Crystal  Symmetry  System  Functional  Remark  Result
AgAu  Pmma  -  vdW-DF-cx  -  DOS near E<sub>F</sub> (about ±0.2 eV) 0.274 states/eV per atom; mean Fermi velocity ⟨v<sub>F</sub>⟩ 12.20 10⁵ m/s
WNbTa<sub>2</sub>C<sub>2</sub>  P3m1  -  r²SCAN+SOC  -  DOS near E<sub>F</sub> (about ±0.2 eV) 0.299 states/eV per atom
InAg<sub>2</sub>Zr(110)  Fm-3m  9.5 Å thin film  rev-vdW-DF2  -  DOS near E<sub>F</sub> (about ±0.2 eV) 0.672 states/eV per atom
Ag<sub>2</sub>Pt<sub>3</sub>(10-11)  R-3m  9.6 Å thin film  rev-vdW-DF2  -  DOS near E<sub>F</sub> (about ±0.2 eV) 0.992 states/eV per atom
BaAu2  I41/amd  (110) surface, 7.8 Å film  EV93  doubtful: the k-mesh, or the interpolation on it, may be too coarse  DOS near E<sub>F</sub> (about ±0.2 eV) 0.329 states/eV per atom
MoW<sub>2</sub>Ta<sub>3</sub>(100)  P2/m  11.2 Å thin film  r²SCAN+SOC  -  DOS near E<sub>F</sub> (about ±0.2 eV) 0.898 states/eV per atom
CuCoHf<sub>2</sub>Ge<sub>2</sub>(11-20)  P3m1  8.1 Å thin film  SCAN+rVV10  -  DOS near E<sub>F</sub> (about ±0.2 eV) 0.533 states/eV per atom
Pd<sub>3</sub>Pt<sub>2</sub>Fe<sub>4</sub>  C2/m  -  DFT (PBEsol)  -  DOS near E<sub>F</sub> (about ±0.2 eV) 0.734 states/eV per atom; spin polarisation near the Fermi level -54.26 %; maximum site-projected spin moment 3.025 Bohr magnetons
Zn<sub>3</sub>Cu<sub>2</sub>AuHf<sub>3</sub>(10-10)  P-62m  6.0 Å thin film  DFT (PBEsol)  -  DOS near E<sub>F</sub> (about ±0.2 eV) 1.190 states/eV per atom
ScMgS<sub>2</sub>  R-3m  -  mBEEF  -  DOS near E<sub>F</sub> (about ±0.2 eV) 0.432 states/eV per atom; mean Fermi velocity ⟨v<sub>F</sub>⟩ 4.502 10⁵ m/s
LaAuCu2  -  (11-20) film, about 9 Å thick (on the ordered crystal's own axes)  EV93  -  DOS near E<sub>F</sub> (about ±0.2 eV) 0.618 states/eV per atom
Au3Ag2  P4/m  -  BEEF-vdW  -  DOS near E<sub>F</sub> (about ±0.2 eV) 0.253 states/eV per atom
Nb<sub>2</sub>Te<sub>3</sub>  P2<sub>1</sub>/m  -  optPBE-vdW  -  DOS near E<sub>F</sub> (about ±0.2 eV) 0.523 states/eV per atom
Sn<sub>3</sub>AgPd<sub>5</sub>(11-20)  P6<sub>3</sub>/mcm  7.9 Å thin film  DFT (LDA)  -  DOS near E<sub>F</sub> (about ±0.2 eV) 0.511 states/eV per atom
Ti<sub>2</sub>N(10-11)  P-31m  12.9 Å thin film  r²SCAN+D3(BJ)  -  DOS near E<sub>F</sub> (about ±0.2 eV) 0.802 states/eV per atom
Hf8Sn  I4/mmm  -  vdW-DF-C09  -  DOS near E<sub>F</sub> (about ±0.2 eV) 0.990 states/eV per atom